DFT results

monoclinic As₂Te₃ (arsenic(III) telluride) [C2/m], atomically thin sheet, 1 layer by GLLB-SC → calculated smallest direct gap 1.318 eV; vs experiment: bulk As2Te3 (monoclinic, C2/m): band gap 1.0 eV (0 K)